Simulation summary

| compound | symmetry | case | theory | result |
|---|---|---|---|---|
| Al4InIrNd | P4/mmm | - | PBEsol | lattice constant a 4.371 Å; lattice constant c 6.989 Å; density 6.954 g/cm³; mean distance to the nearest neighbour 2.706 Å; mean distance from Al to its 3 nearest neighbours 2.588 Å |
| K5PdO2Br | P4/mmm | Ca substituting for K (10-fold site), 1 in 20 | r2SCAN | lattice constant a 5.286 Å; lattice constant c 8.974 Å; mean distance from the doped site to its 2 nearest neighbours 2.157 Å; change in volume per atom -0.423 % |